Calculated properties

BaSrHf3O8 [Cm]
functional: DFT-r2SCAN
remark: doubtful
hole effective mass (harmonic mean over directions): 3.149 m0

BiSb3P4O4 [P1]
functional: rVV10
polycrystalline transverse sound velocity: 1.960 km s⁻¹
Debye temperature from elastic constants: 233.2 K

In3Al2P3As2 [R3m], at 6 GPa
functional: PBE0
theoretical min. direct gap: 2.518 eV

BiCu2Sn4 [R-3m]
functional: DFT-PBEsol
remark: doubtful
density of states N(E) averaged over approximately E$_F$ ± 0.2 eV: 0.439 states/eV per atom

La2Pb2S3OCl2 [Pm]
functional: DFT-r2SCAN
lowest zone-center optical phonon frequency (negative if imaginary): 28.41 cm^-1
average electronic part of the relative permittivity: 4.583
n$_{avg}$ (long-wavelength limit, mean over directions): 2.141

Ba$_4$Sb$_2$O [I4mm, tetragonal], keeping the Sr$_4$Sb$_2$O lattice
functional: DFT-HSE06
theoretical min. direct gap: 0.762 eV

ZnAs2 [Pna21]
functional: DFT-PBEsol
remark: without LO-TO splitting
ω$_{max}$(Γ): 271 cm^-1

Hf$_2$CSn MAX phase
functional: SevenNet-0 (machine-learned potential)
average volume per atom: 17.5 Å³/atom

Zr$_2$Ir$_3$Cd$_2$ [R$\bar{3}$m, rhombohedral], uniaxially strained by +2.4% along [1$\bar{1}$00]
functional: PET-OMat-S (machine-learned potential)
energy relative to the unstrained structure: 4.311 meV/atom
σ (uniaxial, tension positive): 2.901 GPa

Hf$_4$AuZnN$_2$ [P$\bar{6}$m2, hexagonal]
functional: DFT-PBEsol
ΔE$_f$: -1.10 eV per atom

BeZnS$_2$ [P$\bar{4}$m2, tetragonal], ε$_{biax}$ = -3% in the (001) plane
functional: PBE0
theoretical min. direct gap: 5.027 eV

Ba$_4$SbBr$_5$ [Immm, orthorhombic]
functional: DFT-PBEsol
hole effective mass (harmonic mean over directions): 0.559 m0
isotropic shear modulus μ (Hill approximation): 10.53 GPa
aggregate Young's modulus Y (VRH): 27.37 GPa
maximum zone-centre phonon frequency ω$_{max}$ of the modelled cell: 128.5 cm^-1
VRH Poisson's ratio: 0.299
isotropic aggregate V$_P$: 2.896 km s⁻¹